First-principles data

The Ti-N pair (Ti_Hf–N_O) in monoclinic hafnium dioxide (charge +2, spin 1/2, on the O site with 3 Hf at a mean 2.08 Å, about C1 symmetry, nucleus: Hf with 6 O at 2.04 to 2.23 Å and 1 N at 2.34 Å, 2.34 Å from the atom with the most spin) was studied in r2SCAN on HSE06 geometries (remark: hardly checked against measurements for such a metal; the isotropic part lacks core polarization), where its isotropic ¹⁷⁷Hf hyperfine coupling a equals -13.1 MHz and its axial ¹⁷⁷Hf hyperfine coupling b (A∥ = a + 2b) equals -0.58 MHz.